Simulation summary

1. PbAs4Se7 in P-3m1: MS2 calculated energy gap 0.49 eV
2. InAg3P2O8 in C2/m: HSE06 calculated energy gap 3.01 eV